When Sr₃IrAsH₅ (space group P-6) is calculated with r2SCAN, the calculated E_gap is 1.28 eV.
We ran HSE06 on Na3Bi3Se4S2 (space group P-3m1) and found that its calculated E_gap is 1.43 eV.
We ran DD-r2SCANH with spin-orbit coupling on BiBO3 (space group P213) and found that its calculated E_gap is 6.80 eV.
We ran r2SCAN on Na₁₁CuC₁₂O₁₂N₁₂ (space group C2) and found that its calculated E_gap is 2.93 eV.
We ran r2SCANh on Cd₇TlP₁₆ (space group P1) and found that its calculated E_gap is 1.17 eV.
When Y23HfTaMo3O48 (space group P1) is calculated with HSE06, the calculated E_gap is 3.57 eV.
When HgCdBe₃Se₅ (space group P2₁) is calculated with DD-r2SCANH with spin-orbit coupling, the calculated E_gap is 2.96 eV.
We ran r2SCAN on Ba2GeSiN4 (space group Cmc21) and found that its calculated E_gap is 3.09 eV.